formula  space group  system  functional  remark  result
MgBiSeS  R3m  -  PET-OMat-S (machine-learned potential)  without LO-TO splitting  ω_max(Γ) 244 cm⁻¹
NaHg₂GaSe₃S  Cm  -  DFT-r2SCAN  -  effective mass of electrons 0.10 m_0
Y₆CdIn₅  Cmmm  -  DFT-PBEsol  -  near-Fermi-level density of states (DOS, window half-width ≈ 0.4 eV) 0.591 states/eV per atom
WRu₄NiAl₂  R3̄m  +2.4% biaxial strain parallel to (101̄0)  DFT-r2SCAN  -  relative change in the (101̄0) interplanar spacing -1.739 %
ordered Cd₀.₇₅Zn₀.₂₅S₀.₇₅Te₀.₂₅  Amm2  -  DFT-r2SCAN  -  reflectance at 589 nm 30.59 %; index of refraction n for 589 nm light 3.400; absorption index k at 589 nm 0.482; index of refraction n for 193 nm light 1.579; absorption index k at 193 nm 2.022
SrCaFeGeO₆  F4̄3m  in the SrCaFeSnO₆ lattice  DFT-r2SCAN  -  near-Fermi-level density of states (DOS, window half-width ≈ 0.2 eV) 0.310 states/eV per atom; spin polarisation in the vicinity of the Fermi level 25.72 %; largest local spin magnetic moment μ_spin 3.601 μB
HfPt₂SSe₅  P3m1  -  DFT (LDA)  doubtful: it includes the strain energy of another functional's geometry  formation energy per atom -0.71 eV/atom
CdRhBr₆  R3̄  -  SevenNet-0 (machine-learned potential)  -  atomic volume 29.4 Å³/atom
ordered Mg₀.₂Cd₀.₈S₀.₈Se₀.₂  Imm2  -  DFT-r2SCAN  -  calculated smallest direct gap 1.655 eV
HfAlGe  Cmcm  -0.75% biaxial strain parallel to (001)  vdW-DF-C09  -  near-Fermi-level density of states (DOS, window half-width ≈ 0.2 eV) 0.434 states/eV per atom
Cr₂Mn  C2/m  +3% biaxial strain parallel to (010)  DFT-r2SCAN  -  longest Cr bond length in the first coordination shell 2.469 Å; relative change in the (010) interplanar spacing -1.915 %
Ta₂FeZn  P4/mmm  -  OFR2  -  near-Fermi-level density of states (DOS, window half-width ≈ 0.2 eV) 0.762 states/eV per atom; avg. Fermi velocity vF 3.176 10⁵ m/s
InGa5P6  Pmm2  +1.5% shear strain between [100] and [010]  PET-OMat-S (machine-learned potential)  -  strain energy 0.499 meV atom⁻¹; τ 0.472 GPa
Zr₂IrRu₃  R3̄m  -0.75% biaxial strain parallel to (0001)  WC  doubtful: the average over energy may be far from the value at the Fermi level itself, and can even change the other way  near-Fermi-level density of states (DOS, window half-width ≈ 0.2 eV) 1.107 states/eV per atom
Fe₃TlGe₂  P6/mmm  -  PET-OMat-S (machine-learned potential)  not the ground state  atomic volume 15.8 Å³/atom
Ca₂ScPt₇P₃  I4̄m2  -  vdW-DF-cx  doubtful: it includes the strain energy of another functional's geometry  formation energy per atom -1.06 eV/atom